Simulation summary

At the GGA-PBEsol level, a (010)-oriented surface of magnesium cadmium oxide Mg3CdO4 (C2/m) (thickness t = 6.2 Å) shows an E_vac − E_CBM of 3.55 eV.